Simulation summary

Crystal & Space group & System & Functional & Remark & ΔE$_{sub}$ [eV] \\
\hline
ordered Sn$_{0.25}$Si$_{0.25}$Ge$_{0.5}$ & Pmc2$_1$, no. 26 & antimony substitutional on tin (SbSn) (site 1 of 2), 1 in 8 & HSE06 & doubtful & 0.70 \\
stannite SnHgCu2Te4 & - & In at the Cu position (In(Cu)), substituted fraction x = 1/8 & PET-OMat-S+D3(BJ) (machine-learned potential) & - & 0.24 \\
A15 V$_3$Pt & - & tungsten substitutional on vanadium (W$_\text{V}$), 1 in 24 & SG4 & - & 0.66 \\
stannite Cu$_2$HgGeS$_4$ & - & silicon substitutional on mercury (SiHg), 1 in 4 & SevenNet-l3i5 (machine-learned potential) & - & 0.16 \\
Ti$_2$Pd$_2$InSb & Fdd2, no. 43 & tin substitutional on indium (SnIn), 1 in 4 & r2SCAN & - & -0.06 \\
C15 PuPt$_2$ & - & cobalt substitutional on platinum (CoPt), 1 in 16 & PET-OMat-S (machine-learned potential) & - & 0.97 \\
wurtzite GaN & P6$_3$mc, no. 186 & calcium substitutional on gallium (CaGa), 1 in 18 & HSE06 & doubtful: it includes the strain energy of another functional's geometry & 2.69 \\
Sr$_2$Ca$_6$Ir & Fm$\bar{3}$m, no. 225 & copper substitutional on iridium (CuIr), 1 in 4 & r2SCAN & doubtful & 1.35 \\
Hf$_2$MoRu & P4/mmm, no. 123 & nickel substitutional on ruthenium (NiRu), 1 in 8 & r2SCAN+rVV10 & - & 0.81 \\
La$_9$AlSn$_2$ & P4/mmm, no. 123 & lead substitutional on tin (PbSn), 1 in 4 & r2SCAN+SOC & - & 0.22 \\
CuHg$_2$GaS$_4$ & I$\bar{4}$, no. 82 & aluminum substitutional on mercury (AlHg) (site 1 of 2), 1 in 8 & LDA & doubtful: it includes the strain energy of another functional's geometry & -1.07 \\
La$_2$PtPd$_5$ & Pbam, no. 55 & cobalt substitutional on platinum (CoPt), 1 in 4 & PBEsol & - & 2.13 \\